{"compound": "cubic perovskite lanthanum aluminate", "method": "derived from the RPA on formation and cohesion (on r2SCAN's orbitals)", "random-phase approximation (RPA) formation energy E_f normalized per O atom [eV]": -6.05}
{"compound": "Ba2 Mo1 O4", "space_group": "I4/mmm, no. 139", "method": "derived from the RPA on formation and cohesion (on r2SCAN's orbitals)", "random-phase approximation (RPA) formation energy E_f normalized per O atom [eV]": -4.66}
{"compound": "Ca1 O9 Ti4", "space_group": "P4/n, no. 85", "method": "derived from the RPA on formation and cohesion (on r2SCAN's orbitals)", "random-phase approximation (RPA) formation energy E_f normalized per O atom [eV]": -4.93}
{"compound": "beta-magnesium molybdate", "space_group": "C2/m, no. 12", "method": "derived from the RPA on formation and cohesion (on r2SCAN's orbitals)", "random-phase approximation (RPA) formation energy E_f normalized per O atom [eV]": -3.57}